Simulation summary

With DFT (r2SCAN), we obtain for ScAuGe [P6_3mc] a n(Ge 4p) per atom summed over filled states of 3.4 and a DOS-weighted average of E − EF over occupied Ge 4p states of -4.00 eV.
With r2SCAN+rVV10, we obtain for Na2TlCl3 [Pmc2_1] a n(Tl 6s) per atom summed over filled states of 1.9, a normalized first moment of the occupied Tl 6s projected density of states about the VBM of -3.22 eV, a n(Tl 6p) per atom summed over filled states of 0.8, a n(Cl 3p) per atom summed over filled states of 5.6 and a normalized first moment of the occupied Cl 3p projected density of states about the VBM of -1.81 eV.